Simulation summary

| Compound | System | Functional | Remark | Result |
|---|---|---|---|---|
| the reaction AlF* + H* → Al* + HF* on Al/Ni-terminated NiAl(110) | - | rev-vdW-DF2 | this method puts whole depositions too far uphill | reaction energy (each species adsorbed separately) 2.37 eV |
| surface dissociation step Ti(NH)F₂* + * → TiNF₂* + H* on N/Ti-terminated TiN(100) | - | rev-vdW-DF2 | this method puts whole depositions too far uphill | reaction energy (each species adsorbed separately) 0.72 eV |
| bond scission of adsorbed CH₃C(CH₃)NH that gives CH₃C(CH₃)N* and H* on molybdenum (321) | - | RPBE//rev-vdW-DF2 | not checked against measurements | reaction energy (each species adsorbed separately) -0.47 eV |
| SiH₃OCH(CH₂N(CH₃)₂)(CH₃)* → SiH₂OCH(CH₂N(CH₃)₂)(CH₃)* + H* on the Ni/Si-terminated NiSi(111) surface | - | rev-vdW-DF2 | not checked against measurements | reaction energy (each species adsorbed separately) -1.14 eV |
| non-crystalline HfO₂ with 6.7 surface OH groups per square nanometer | reaction [C6H5N]H* + HfCp(NMe2)3 → [C6H5N]Hf(C5H5)(NMe2)2* + HNMe2 (HfCp(NMe2)3 = (cyclopentadienyl)tris(dimethylamido)hafnium) at a full inhibitor layer of aniline (bound by aniline + OH* → C6H6N* + H2O; 4.2 per nm²), less one molecule per cell,, 1.19 nm² cell | optB88-vdW//r2SCAN+rVV10 | not checked against measurements; one patch of a glass that a learned potential made; the separated products may be too high | reaction energy (from the separated reactants to the separated products) -0.09 eV |
| a-LaAlO₃ | reaction La-O + HF → La-F + H-O of one molecule with one La-O bond, at one 2.59 Å bond picked as typical, with the attacked La bonded to 7 O, and the leaving O to 1 Al and 3 La at angles of 92°, 99° and 102° to the bond | r2SCAN on r2SCAN+rVV10 geometries | the same calculation in r2SCAN+rVV10 missed its lab check on reaction energies; a learned potential made the glass; other bonds change too; the search is unsure in glasses with a metal; the molecule falls apart with no barrier | reaction energy (from the free gas and the empty glass, negative if favourable) -0.48 eV |
| dissociation of adsorbed AlH₂(acac) into adsorbed AlH₂ and adsorbed acetylacetonate on the (111) surface of Cu | acac: acetylacetonate | optB88-vdW//rev-vdW-DF2 | this method puts whole depositions too far uphill | reaction energy (each species adsorbed separately) 1.90 eV |
| reaction C6H6* → cyclo[CCHCHCHCHCH]* + H* on Al-terminated Al3Ti(110) | - | r2SCAN+rVV10//rev-vdW-DF2 | not checked against measurements | reaction energy (each species adsorbed separately) 0.44 eV |
| the reaction CH3N(CH2)CH2CHN(CH2)CH3* → CH3NCH2CHN(CH2)CH3* + CH2* on Co/Si-terminated CoSi(100) | - | RPBE//rev-vdW-DF2 | not checked against measurements | reaction energy (each species adsorbed separately) -0.34 eV |
| reaction AlH2(Cp)* → AlH(Cp)* + H* on Al/Rh-terminated RhAl(110) | - | rev-vdW-DF2 | this method puts whole depositions too far uphill | reaction energy (each species adsorbed separately) -0.01 eV |
| reaction HBr* → Br* + H* on N-terminated ε-TaN(10-11) | - | rev-vdW-DF2 | not checked against measurements | reaction energy (each species adsorbed separately) -2.73 eV |
| methyl-functionalized amorphous SiO₂ (model of SiOCH) with 2.8 Si-CH₃/nm² and 1.4 OH/nm² | reaction RuCpEt(CO)2 → Ru(C5H5)Et(CO)* + CO (RuCpEt(CO)2 = dicarbonyl(cyclopentadienyl)(ethyl)ruthenium) at a full inhibitor layer of acetic acid (bound by AcOH + OH* → C2H3O2* + H2O; 0.7 per nm²), 1.45 nm² cell | optB88-vdW//r2SCAN+rVV10 | not checked against measurements; one patch of a glass that a learned potential made; the slab may have a lower form | reaction energy (from the separated reactants to the adsorbed products) 1.14 eV; reaction energy (from the separated reactants to the separated products) 1.48 eV |